InBiSb2Se6 (No. 160)
functional: OFR2
remark: doubtful: it includes the strain energy of another functional's geometry
heat of formation: -0.39 eV/atom

Cs2AcLaSe4 (P2/m)
functional: SCAN+rVV10
heat of formation: -2.05 eV/atom

Ga2In2N3Sb (No. 6)
functional: DFT-PBEsol
heat of formation: 0.02 eV/atom

GaAlSb2O8 (No. 3)
functional: DFT-PBEsol
heat of formation: -1.89 eV/atom

Ir2Si3 (No. 164)
functional: revTPSS
heat of formation: -0.50 eV/atom

chalcopyrite NaPN2 (I-42d)
functional: PET-OMat-S (machine-learned potential)
heat of formation: -0.71 eV/atom

Pd2CaPGe (No. 107)
functional: DFT (LDA)
remark: doubtful: it includes the strain energy of another functional's geometry
heat of formation: -0.85 eV/atom

RbNa2CuO2 (I4/mmm)
functional: DFT-r2SCAN
heat of formation: -1.25 eV/atom

scheelite-type MoSrO4
functional: DFT-PBEsol
heat of formation: -2.64 eV/atom
observed: formation enthalpy -2.67 eV/atom (298 K)

Li6SbO5I (No. 216)
functional: DFT-HSE06
remark: doubtful: it includes the strain energy of another functional's geometry
heat of formation: -1.74 eV/atom

Li2RbSeCl (No. 107)
functional: DFT-r2SCAN
heat of formation: -1.70 eV/atom

CsCaIrH6 (F-43m)
functional: DFT (LDA)
remark: doubtful: it includes the strain energy of another functional's geometry
heat of formation: -0.51 eV/atom